compound & system & theory & remark & result \\
\hline
Si(111), with one Cl on each top Si atom & etch step H(g) → H (on the site's own Si), with the surface's Si-Si (the named bond) parted (the first reaction of H• near the Si-Si back bond of (*Si)2SiCl2; once the site has reacted with 1 Cl2), 1.15 nm² cell & HSE06-D3(BJ)//r2SCAN+rVV10 & this method missed its lab check on barriers; an adsorbed atom starts beneath the surface; another bond may react more easily; includes the strain of a crowded layer; its electronic state is in doubt; semilocal DFT tends to lower or remove radicals' barriers; the path was followed in a higher electronic state & barrier height for the reverse reaction 2.35 eV \\
Si dangling bond back-bonded to two O atoms and one Si atom near the SiO2/Si0.75Ge0.25(110) interface (Si0.75Ge0.25 strained to Si) & 1.4 Å into the amorphous SiO2 from interface 1, total charge 0, reaction: Si-H + H2O → Si-OH + H2 & HISS & one path at one site in one model; the products have a lower arrangement; not checked against measurements & backward barrier 1.97 eV; ΔE = E_final − E_initial -0.10 eV \\
SiO2(101) surface (α-cristobalite) bearing 4.9 OH/nm² as single silanols & reaction O-H* + SiMe3(NC4H8) → O-SiMe3* + pyrrolidine (first ligand exchange), 1.63 nm² simulation cell & r2SCAN+rVV10 & this method missed its lab check on barriers; a higher saddle may lie on the way; a lower path may exist; the by-product is still bonded & Eb,rev referenced to the adsorbed products 0.02 eV \\
an As dangling bond (backed by one As, one Ga and one In) near the interface of Al2O3 on As-terminated In0.5Ga0.5As(001) & 1.4 Å into the In0.5Ga0.5As from interface 2, the lower As-terminated (001) face of In0.5Ga0.5As against Al2O3, total charge +1, reaction: As-H + H in a bond of the channel → bare As + H2 & DFT (r2SCAN) & one path at one site in one model; the bonds that change differ from those named; more than one step, with one saddle converged; the products have a lower arrangement; not checked against measurements & backward barrier 0.91 eV \\
a Si dangling bond (backed by three Si) near the interface of HfO2/SiO2 on Si(001) (model 2) & 0.6 Å into the Si from interface 1, the upper (001) face of Si against SiO2, total charge 0, reaction: Si• + H2 → Si-H + H & r2SCAN+rVV10 & one path at one site in one model; the end is hardly a minimum; the products have a lower arrangement; the same calculation in HSE06 missed its lab check & backward barrier 0.01 eV; ΔE = E_final − E_initial 1.15 eV \\
clean (001)-oriented slab of monoclinic HfO2 & etch step Cl2(g) → Cl (on 1 Hf and 1 O) + Cl (on 2 Hf) (Cl2 breaking its Cl-Cl bond), in-plane supercell area: 1.06 nm2 & RPBE//r2SCAN+rVV10 & not checked against measurements; a barrierless path may exist; a higher saddle may lie on the way; the saddle covers only a later part of the step; the saddle covers only part of the step; the saddle may be that of another motion; the surface is metastable, as it has a lower form & barrier height for the reverse reaction 0.20 eV \\
silicon dangling bond with two O back-bonds and one Si back-bond near the SiO2/Si(001) interface (model no. 2) & 0.9 Å into the amorphous SiO2 from interface 1, total charge 0, reaction: Si• + H2O → Si-OH + H & DFT (r2SCAN) & one path at one site in one model; the bonds that change differ from those named; not checked against measurements & backward barrier 0.53 eV \\
O vacancy near the amorphous ZrO2/amorphous Al2O3 interface & 0.1 Å into the amorphous Al2O3 from interface 1, total charge +1, reaction: H in the O vacancy → the vacancy + H on a nearby anion & DFT (r2SCAN) & one path at one site in one model; an end point may not be fully relaxed; not checked against measurements & backward barrier 0.60 eV \\